DFT results

Calculations on B20 CoSi (+2% uniaxial strain along [111]) with GGA-PBEsol yield an energy relative to the unstrained cell of 4.149 meV/atom and a uniaxial stress, positive in tension of 6.214 GPa.
Calculations on platinum sulfide (PtS) [P42/m] (+2% biaxial strain in the (100) plane) with r²SCAN yield an energy relative to the unstrained cell of 9.553 meV/atom and a mean in-plane stress, positive in tension of 4.401 GPa.
Calculations on PdSBr [C2/m] (+3% biaxial strain in the (001) plane) with r²SCAN+rVV10 yield an energy relative to the unstrained cell of 9.356 meV/atom and a mean in-plane stress, positive in tension of 2.135 GPa.
Calculations on stannite Cu2HgGeS4 [I-42m] (-3% biaxial strain in the (110) plane, other dimensions held) with r²SCAN yield an energy relative to the unstrained cell of 21.21 meV/atom and a mean in-plane stress, positive in tension of -6.077 GPa.
Calculations on LiSr2AuO4 [P4/mmm] (+2% biaxial strain in the (001) plane) with SevenNet-0 (machine-learned potential) yield an energy relative to the unstrained cell of 8.985 meV/atom and a mean in-plane stress, positive in tension of 4.881 GPa.
With MACE-MPA-0 (machine-learned potential), we obtain for tungsten molybdenum carbide (WMoC) [Pca21] (+1.6% uniaxial strain along [001]) an energy relative to the unstrained cell of 3.160 meV/atom and a uniaxial stress, positive in tension of 5.015 GPa.
Calculations on Ge6Se5Te [C2/m] (+1% uniaxial strain along [010], other dimensions held) with GGA-PBEsol yield an energy relative to the unstrained cell of 0.691 meV/atom and a uniaxial stress, positive in tension of 1.193 GPa.
With MACE-MPA-0 (machine-learned potential), we obtain for the Mo-Ru-Co compound MoRuCo [Amm2] (-1% biaxial strain in the (001) plane) an energy relative to the unstrained cell of 3.941 meV/atom and a mean in-plane stress, positive in tension of -4.794 GPa.